First-principles data

Compound  Case  Functional  Remark  O 1s core-level shift (CLS) referenced to the same atom in the defect-free cell [eV]
HfO2 on Si(001)  O atom (bonded to 4 Hf at 2.09 to 2.26 Å; 2.5 Å from the defect's centre; 3.9 Å into the amorphous HfO2 from the interface) at an O vacancy (charge 0; 5.3 Å into the amorphous HfO2 from the interface) in a stack  r2SCAN ΔSCF on HSE06 geometries  atoms' shifts narrowly missed their lab check; one small model of the interface  0.05